Computed values

bare Mo(110), MoF6 adsorbed on a full inhibitor layer of butanethiol (bound by BuSH → C4H9S* + ½ H2; 5.9 per nm²), 1.54 nm² cell | r2SCAN+rVV10 (remark: the adsorbed precursor is ionized, so this holds only at about one per cell) | shortest distance from the molecule's F to an inhibitor's H 2.29 Å | height of the precursor's Mo above the undisturbed layer's top heavy atom 2.9 Å | net Bader charge of the adsorbed molecule -0.71 e